First-principles data

formula	case	method	average gallium–chlorine bond length [angstrom]	average gallium–nitrogen bond length [angstrom]	smallest intermolecular Cl–H separation [angstrom]	shortest H···H contact between neighboring molecules [angstrom]	smallest intermolecular C–H separation [angstrom]	smallest intermolecular Ga–C separation [angstrom]
solid Ga(iPr-guan)2Cl	molecular crystal, space group P21/c, 4 formula units per primitive cell, hypothetical packing copied from the Al analogue	rev-vdW-DF2	2.269	2.042	2.55	2.17	2.81	4.30